Simulation summary

V3Mo(PO4)6 (space group P1) was studied in r2SCAN+U, where its effective mass of electrons equals 9.40 m_e.
Within r2SCAN meta-GGA, Sr3ReH7 (space group P63/mmc) is found to have an effective mass of electrons of 1.00 m_e.
Fr2NaYCl6 (space group Fm-3m) was studied in r2SCAN+rVV10, where its effective mass of electrons equals 1.90 m_e.
Within r2SCAN+rVV10, Rb2KAlAs2 (space group Ibam) is found to have an effective mass of electrons of 0.19 m_e.
Within r2SCAN meta-GGA, K2CdSiO4 (space group Pca21) is found to have an effective mass of electrons of 0.48 m_e.
NbSbO4 (space group P-1) was studied in r2SCAN meta-GGA, where its effective mass of electrons equals 3.50 m_e.
Fr2Rh3S4 (space group Fmmm) was studied in r2SCAN+rVV10, where its effective mass of electrons equals 4.10 m_e.
Sr3As2O (space group Pbam) was studied in r2SCAN+rVV10, where its effective mass of electrons equals 0.65 m_e.
Within r2SCAN+rVV10, K2SrCdBiSb (space group Pmc2_1) is found to have an effective mass of electrons of 0.09 m_e.
C12H10CoN4O6V2 (space group P-1) was studied in r2SCAN+rVV10, where its effective mass of electrons equals 34.00 m_e.
CdSn2Cl6 (space group C2/m) was studied in r2SCAN+rVV10, where its effective mass of electrons equals 0.66 m_e.
Within r2SCAN meta-GGA, Pr5Si3N9 (space group Cmce) is found to have an effective mass of electrons of 1.50 m_e.